Simulation summary

With DFT (PBEsol), we obtain for Au3SnBiSb (Cmcm, no. 63) (remark: doubtful: the cell and its end members may not have kept one structure) a mixing energy relative to Au3SnSb2 and Au3SnBi2 in the I4/mmm structure of 4.736 meV per atom.